First-principles data

PBE gives Co2AgCu (P-6m2) a V/N of 13 A^3/atom.

PBEsol gives trigonal RbAgI$_{2}$ (P$\bar{3}$m1) (at 4 GPa) a V/N of 31 A^3/atom.

PBEsol gives orthorhombic TiSi (titanium monosilicide) (Cmmm) (at 5 GPa) a V/N of 14 A^3/atom.

PBE+U gives rhombohedral Cr$_{3}$Co$_{2}$ZnO$_{8}$ (R$\bar{3}$m) a V/N of 11 A^3/atom.